Calculated properties

## gaseous MoCp(CO), name: carbonyl(cyclopentadienyl)molybdenum
ωB97M-V//ωB97X-D3(BJ) results
remark: a ground state's spin is unsure
electronic energy of the sextet relative to the doublet: 0.10 eV
relative electronic energy of the quartet state (doublet = 0): 0.25 eV

## gaseous MnBr(CO)5⁺, doublet, cation of: bromopentacarbonylmanganese
ωB97M-V//ωB97X-D3(BJ) results
remark: a ground state's spin is unsure
electronic energy of the sextet relative to the doublet: 0.06 eV